Calculated properties

Compound & Case & Functional & Quadrupole coupling eQVzz/h of ¹⁷O [MHz] & Net spin on the atom (in its Voronoi cell) [electrons] \\
\hline
baddeleyite-type hafnium(IV) oxide & titanium incorporated on the hafnium sublattice neighboring lithium in an interstitial position, charge 0, spin 1/2, about C1 symmetry, nucleus: O with 1 Ti at 2.02 Å and 2 Hf at 2.03 Å, 2.02 Å from the atom with the most spin & r²SCAN on HSE06 geometries & 0.77 & 0.014 \\